First-principles data

## CaPbO3 in C2/m
MACE-MPA-0+D3(BJ) (machine-learned potential) results
frequency of the lowest Γ-point optical mode (negative values denote imaginary frequencies): 82.99 cm⁻¹

## antiperovskite Sr3SnO, uniaxial [001] strain of +1.6%, laterally clamped
MACE-MPA-0+D3(BJ) (machine-learned potential) results
frequency of the lowest Γ-point optical mode (negative values denote imaginary frequencies): 77.02 cm⁻¹

## rhombohedral BaBiO3, (11-20) biaxial strain, ε = +0.75%
PET-MAD-S 1.6 (machine-learned potential) results
remark: doubtful: the cells may differ in a second way, such as a distortion that only some of them made, so their differences needn't come from the stated change
frequency of the lowest Γ-point optical mode (negative values denote imaginary frequencies): 56.96 cm⁻¹

## cubic SrFeO3, under uniaxial strain of +3% in the [001] direction
HISS results
frequency of the lowest Γ-point optical mode (negative values denote imaginary frequencies): 159.4 cm⁻¹

## Ba2SeH2 in I4/mmm, (100) biaxial strain, ε = -0.5%
PET-OMat-S+D3(BJ) (machine-learned potential) results
frequency of the lowest Γ-point optical mode (negative values denote imaginary frequencies): 68.42 cm⁻¹

## SrRh2B2N in I4/mmm, 2.5 GPa
PBEsol results
frequency of the lowest Γ-point optical mode (negative values denote imaginary frequencies): 130.3 cm⁻¹

## B19 MoRh, under uniaxial strain of +1.2% in the [010] direction
HSE06 results
frequency of the lowest Γ-point optical mode (negative values denote imaginary frequencies): -91.21 cm⁻¹

## AsSeCl in C2/m, at 1 GPa
r2SCAN+D3(BJ) results
frequency of the lowest Γ-point optical mode (negative values denote imaginary frequencies): 61.64 cm⁻¹

## GaAl2BN4 in P3m1
PET-OMAD-S (machine-learned potential) results
frequency of the lowest Γ-point optical mode (negative values denote imaginary frequencies): 125.9 cm⁻¹

## InSeS in P21/c
PET-MAD-S 1.6 (machine-learned potential) results
frequency of the lowest Γ-point optical mode (negative values denote imaginary frequencies): 43.88 cm⁻¹
directionally averaged lattice thermal conductivity κL at room temperature: 2.171 W/mK
mean κ_lat of the monoisotopic crystal at room temperature: 2.181 W/mK

## In3Al3P2Sb4 in P3m1, lattice parameters set to Ga3Al3P2Sb4 values
r²SCAN results
frequency of the lowest Γ-point optical mode (negative values denote imaginary frequencies): 23.26 cm⁻¹

## La2InGaO6 in R-3
r²SCAN results
frequency of the lowest Γ-point optical mode (negative values denote imaginary frequencies): 41.11 cm⁻¹